First-principles data

TiNbMo2 (Imm2), uniaxial strain ε = -1.6% along [100]
functional: DFT-PBEsol
electronic DOS in a window of about ±0.2 eV centered on the Fermi energy: 0.821 states/eV per atom
average band velocity magnitude at EF: 4.562 10⁵ m/s
strain energy: 3.397 meV per atom
uniaxial normal stress (compression negative): -4.218 GPa

HfTiIr2Si4 (Pm), uniaxial strain ε = -2% along [010]
functional: DFT-PBEsol
electronic DOS in a window of about ±0.2 eV centered on the Fermi energy: 0.549 states/eV per atom
strain energy: 2.748 meV per atom
uniaxial normal stress (compression negative): -2.808 GPa

Co2FeSi (Fm-3m)
functional: DFT-PBEsol
remark: doubtful
electronic DOS in a window of about ±0.2 eV centered on the Fermi energy: 0.806 states/eV per atom
spin polarisation near the Fermi level: -54.33 %
Hill-averaged shear modulus GH: 89.23 GPa
Hill-averaged Young's modulus: 236.6 GPa
VRH Poisson's ratio: 0.326
polycrystalline longitudinal sound velocity: 6.635 km s⁻¹

NbCrMo (P3m1), on the lattice of NbWMo
functional: DFT-r2SCAN
electronic DOS in a window of about ±0.2 eV centered on the Fermi energy: 0.624 states/eV per atom
average band velocity magnitude at EF: 5.875 10⁵ m/s

TiVO4 (Cmmm), -1.2% biaxial strain in the (100) plane
functional: DFT (LDA)
electronic DOS in a window of about ±0.2 eV centered on the Fermi energy: 0.457 states/eV per atom
spin polarisation near the Fermi level: 91.73 %
largest local magnetic moment (spin contribution): 0.980 μB

ordered Sn0.5Ge0.5 (R3m), (0001) biaxial strain, ε = +3%
functional: RPBE
electronic DOS in a window of about ±0.2 eV centered on the Fermi energy: 0.166 states/eV per atom

InNaO (P4/mmm), (001) biaxial strain, ε = +2%
functional: DFT-PBEsol
electronic DOS in a window of about ±0.2 eV centered on the Fermi energy: 0.220 states/eV per atom
average band velocity magnitude at EF: 5.624 10⁵ m/s
strain energy: 3.186 meV per atom
average in-plane stress (tensile positive): 1.622 GPa

Ti2Ru4IrAl3 (P4mm), (001) biaxial strain, ε = -0.8%
functional: DFT-PBEsol
electronic DOS in a window of about ±0.2 eV centered on the Fermi energy: 0.468 states/eV per atom
strain energy: 2.564 meV per atom
average in-plane stress (tensile positive): -3.560 GPa

Nb2V2CN3 (Cmmm)
functional: DFT-PBE
electronic DOS in a window of about ±0.2 eV centered on the Fermi energy: 0.572 states/eV per atom

Cd2Si2As3Cl3 (Cm)
functional: revPBE
electronic DOS in a window of about ±0.2 eV centered on the Fermi energy: 0.145 states/eV per atom

Ba2TiRuO6 (P4/mmm), (001) biaxial strain, ε∥ = -3%, ε⊥ = 0
functional: DFT-PBEsol
electronic DOS in a window of about ±0.2 eV centered on the Fermi energy: 0.337 states/eV per atom
largest local magnetic moment (spin contribution): 0.001 μB
average in-plane stress (tensile positive): -16.25 GPa

NbReSi (P-62m)
functional: DFT (LDA)
electronic DOS in a window of about ±0.2 eV centered on the Fermi energy: 0.704 states/eV per atom

CdSiN2 (P-6m2), on the lattice of HgSiN2
functional: r2SCAN+D3(BJ)
electronic DOS in a window of about ±0.2 eV centered on the Fermi energy: 0.472 states/eV per atom
average band velocity magnitude at EF: 3.818 10⁵ m/s

PdNiGeSi (Pmn21), (001) biaxial strain, ε∥ = +4.5%, ε⊥ = 0
functional: DFT-PBE
electronic DOS in a window of about ±0.2 eV centered on the Fermi energy: 0.312 states/eV per atom
strain energy: 50.63 meV per atom
average in-plane stress (tensile positive): 11.05 GPa

TaNbCN (P3m1)
functional: WC
electronic DOS in a window of about ±0.2 eV centered on the Fermi energy: 0.519 states/eV per atom
average band velocity magnitude at EF: 3.670 10⁵ m/s

ThCr2Si2-type PrCo2Si2 (I4/mmm), -1.6% biaxial strain in the (001) plane
functional: DFT-PBE
remark: doubtful: the cells may be in different spin or electronic states, so their differences needn't come from the stated change
electronic DOS in a window of about ±0.2 eV centered on the Fermi energy: 2.715 states/eV per atom
spin polarisation near the Fermi level: 78.81 %
largest local magnetic moment (spin contribution): 1.782 μB
strain energy: 45.01 meV per atom
average in-plane stress (tensile positive): -2.446 GPa

Pt4GeSi (C2/m)
functional: DFT-r2SCAN
electronic DOS in a window of about ±0.2 eV centered on the Fermi energy: 0.240 states/eV per atom

A15 Ti3Ir
functional: DFT-r2SCAN
electronic DOS in a window of about ±0.2 eV centered on the Fermi energy: 1.252 states/eV per atom

Ca2Y2CP2 (P-6m2)
functional: AM05
remark: doubtful
electronic DOS in a window of about ±0.2 eV centered on the Fermi energy: 0.129 states/eV per atom

VO2(R)
functional: DFT (LDA)
electronic DOS in a window of about ±0.2 eV centered on the Fermi energy: 0.796 states/eV per atom
largest local magnetic moment (spin contribution): 0.011 μB

Sr2ZrRuO6 (C2/m), uniaxial strain ε = +3% along [100]
functional: DFT-PBEsol
electronic DOS in a window of about ±0.2 eV centered on the Fermi energy: 0.279 states/eV per atom
spin polarisation near the Fermi level: -95.12 %
largest local magnetic moment (spin contribution): 1.340 μB

SrMg3 (P63/mmc), (0001) biaxial strain, ε = +1.5%
functional: DFT-PBEsol
electronic DOS in a window of about ±0.2 eV centered on the Fermi energy: 0.697 states/eV per atom
average in-plane stress (tensile positive): 0.731 GPa

MoReS4, sheet, at the lattice parameters of MoReSe4
functional: DFT-r2SCAN
electronic DOS in a window of about ±0.2 eV centered on the Fermi energy: 0.426 states/eV per atom

15R-SiC (R3m)
functional: SCAN
electronic DOS in a window of about ±0.2 eV centered on the Fermi energy: 0.138 states/eV per atom